| Formula | Symmetry | System | Functional | Result |
|---|---|---|---|---|
| InV2O5 | Cmcm | - | r2SCAN+U | quadrupole coupling size (V) 4.33 MHz; highest NQR line (V) 0.867 MHz |
| Cu2Si | Cmcm, orthorhombic | - | DFT-r2SCAN | nearest neighbours (Cu–Cu) 2.49 Å; nearest neighbours (Cu–Si) 2.49 Å |
| ZnTiSiO5 | Cc, monoclinic | - | DFT-r2SCAN | hole mass (at 11° from the normal to the bc plane) 2.7 m_e; hole mass (along b) 3.4 m_e; hole mass (at 11° from c) 9.2 m_e |
| Y2Cu2P3 | C2/m, monoclinic | - | DFT-r2SCAN | calculated band gap 0.00 eV |
| L21 Pd2ZrSn | - | 119Sn Mössbauer spectrum | DFT-r2SCAN | isomer shift against CaSnO3 or SnO2 (Sn) 1.37 mm/s; quadrupole splitting (Sn) 0.00 mm/s |
| Ca6Al3Si8N18 | P1 | - | DFT-r2SCAN | bulk modulus 164 GPa |
| Ti6Sn2P | P-62m, hexagonal | - | DFT-r2SCAN | absorption of a small sphere in water (400 to 700 nm) 15 μm²/μm³; absorption of a small sphere in water (700 to 1350 nm) 4.3 μm²/μm³ |
| Hf4Rh2In5 | P2/m, monoclinic | - | DFT-r2SCAN | states at the Fermi level 0.38 per eV per atom |
| CuSe2Br | P21/c, monoclinic | - | r2SCAN+rVV10 | quadrupole coupling size (Br) 105 MHz; highest NQR line (Br) 57.6 MHz |
| Ba4PI2Br | P2/m, monoclinic | - | r2SCAN+rVV10 | states at the Fermi level 0.42 per eV per atom |
| LiCu3HfSe4 | P-43m, cubic | - | DFT-r2SCAN | volume 21.6 Å³ per atom |
| Rb3U2TiTe6 | C2/m, monoclinic | - | r2SCAN+rVV10 | energy of formation -1.16 eV per atom |
| Ni3Sn2V(PO4)6 | R3, rhombohedral | - | r2SCAN+U shifted to the HSE06 gap | refractive index at 589 nm (across c) 1.83; refractive index at 589 nm (along c) 1.89 |
| Cs2MnSnS4 | Fddd, orthorhombic | - | r2SCAN+rVV10 | mean Bader charge (Cs) 0.83 e; mean Bader charge (Mn) 1.16 e; mean Bader charge (Sn) 1.51 e; mean Bader charge (S) -1.08 e |
| C16H15Br3S2 | P-1, triclinic | - | r2SCAN+rVV10 | calculated least direct gap 2.79 eV |
| Mn3F8·12H2O | P-1 | - | r2SCAN+U+rVV10 shifted to the HSE06 gap | onset of direct absorption at 1 per μm 2.80 eV; calculated onset above band gap 0.00 eV; onset of direct absorption at 10 per μm 6.60 eV; direct absorption at 589 nm 0.00 per μm; efficiency of an ideal solar cell 0.5 μm thick by direct absorption 3.0 % |